DFT results

* Ir2Si3 [P-3m1]: DFT (LDA) DOS within ~0.2 eV of EF 0.230 states/eV per atom, Hill shear modulus 67.18 GPa, Hill Young's modulus EH 183.6 GPa, C11 312.2 GPa, C12 198.8 GPa, C13 176.5 GPa
* FeCu2Al4 [No. 139]: hybrid DFT (HSE06) DOS within ~0.2 eV of EF 0.361 states/eV per atom
* hcp gold: DFT (LDA) DOS within ~0.2 eV of EF 0.293 states/eV per atom, average electron speed at the Fermi level 12.99 10⁵ m/s
* MoSi2-type Ti2Pd, -0.75% uniaxial strain along [100]: MS1 DOS within ~0.2 eV of EF 0.585 states/eV per atom, average electron speed at the Fermi level 4.487 10⁵ m/s, energy relative to the unstrained structure 0.530 meV per atom, uniaxial stress (tension positive) -1.160 GPa